First-principles data

PdHBr4 (space group No. 15); r2SCAN+rVV10; spontaneous magnetization: 0.070 T; DOS spin polarization at E_F: 100 %
zirconium copper phosphide (Zr3Cu4P2) (space group No. 189); r²SCAN; calculated bandgap: 0.00 eV
magnesium platinum aluminum germanide (Mg3PtAl3Ge2) (space group No. 189); r²SCAN; DOS at the Fermi level: 0.18 per eV per atom
yttrium zinc oxide (Y2ZnO4) (space group No. 227); r²SCAN; average volume per atom: 14.2 Å3/atom
intermetallic La3Au4In7 (space group No. 12); r²SCAN; C11: 134 GPa; C12: 46.9 GPa; C13: 45.9 GPa; C22: 133 GPa; C23: 64.6 GPa; C33: 119 GPa
Y5As2O10Br (space group No. 12); r²SCAN; electron effective mass m*: 1.50 m0
Ti5RhGa6 (space group Immm); r²SCAN; titanium 3d occupation number per atom: 2.9; Ti 3d-band center vs. E_F (occupied states): -1.62 eV; rhodium 4d occupation number per atom: 8.3; Rh 4d-band center vs. E_F (occupied states): -2.81 eV; gallium 4s occupation number per atom: 1.1; Ga 4s-band center vs. E_F (occupied states): -7.15 eV
molybdenum telluride (MoTe2) (space group No. 11); HSE06; calculated bandgap: 0.00 eV; vs observed: MoTe2 (1T', P21/m): optical gap = 0.06 eV (monolayer, mechanically exfoliated, approximate, FTIR absorption)
intermetallic PaPt3 (space group No. 194); r²SCAN; calculated bandgap: 0.00 eV
anti-Th3P4-type Y4Sb3; r2SCAN+rVV10; zz component of the Y electric-field-gradient tensor in its principal axis system: 0.06 ×10²¹ V/m²; Y quadrupolar asymmetry parameter η_Q: 0.00; zz component of the Sb electric-field-gradient tensor in its principal axis system: 7.80 ×10²¹ V/m²; Sb quadrupolar asymmetry parameter η_Q: 0.00; magnitude of the Sb quadrupole coupling constant: 102 MHz; highest NQR transition frequency for Sb: 30.7 MHz
Pd4Sr2GeSi3 (space group No. 115); r²SCAN; abs. cross section per particle volume (small sphere in water, 400–700 nm): 39 μm²/μm³; abs. cross section per particle volume (small sphere in water, 700–1350 nm): 3.7 μm²/μm³
ScCoGe (space group P-62m); r²SCAN; CIELAB lightness L*: 75; colour parameter a*: 1; b* coordinate in CIELAB colour space: -2; C*_ab: 3